Computed values

## adsorbed SiClI3 on Si-terminated TaSi2(10-12)
rev-vdW-DF2 results
nearest-neighbour I_ads–Ta_surf distance: 3.05 Å
nearest-neighbour I_ads–Si_surf distance: 3.11 Å
Cl–Si bond length in the adsorbate: 2.06 Å
r_max(Si–I), adsorbate-internal bonds: 2.56 Å